Simulation summary

At the DFT-PBEsol level, ordered SrHf0.5Zr0.5O3 (Fm-3m, #225) (remark: doubtful) shows an orientationally averaged effective hole mass (harmonic average) of 1.250 m₀. According to DFT-PBEsol, CuNi3 (Pm-3m, #221) (at a pressure of 4 GPa) (remark: without LO-TO splitting) has a top zone-centre optical mode of 306 cm⁻¹. At the GW (G0W0@PBE) level, ordered GaTe0.25Se0.5S0.25 (P3m1, #156) ((0001) in-plane biaxial strain of -3.6%) shows a calculated bandgap of 1.01 eV. According to DFT-PBEsol, PtCoOSe (R3m, #160) (remark: doubtful) has an electronic DOS in a window of about ±0.2 eV centered on the Fermi energy of 0.476 states/eV per atom.